DFT results

otherwise adsorbate-free Si(001)-(2×1), reaction Si2H5* → SiH2* + SiH3* (decomposition of an adsorbed fragment; the group's SiH3 moves to a surface Si atom that is three or more bonds from its site, and its Si atom bonds to a surface Si atom that is bonded to its site) at neighbouring atoms of two dimers in one row (Si-Si2H5 and Si-H), surface cell area 2.36 nm²
functional: r²SCAN+rVV10
remark: a bare dimer is flat rather than buckled in some state; an unconfirmed saddle
Si-Si distance at the transition state (a bond that the reaction forms, shorter of two): 2.55 Å
Si-Si distance at the transition state (a bond that the reaction forms, longer of two): 3.92 Å
d(Si–Si) at the TS (bond cleaved): 2.57 angstrom
lower bound on the magnitude of the imaginary frequency at the transition state: 268 cm-1